| formula | symmetry | system | theory | remark | formation energy with the Fermi level at midgap [eV] |
|---|---|---|---|---|---|
| stibnite Sb₂S₃ | Pnma | substitutional F on the S site, site 4c at 0.38 0.25 0.56, in the growth that favours it most | r2SCAN+rVV10 with HSE06 band edges | further charges may be stable | 0.35 |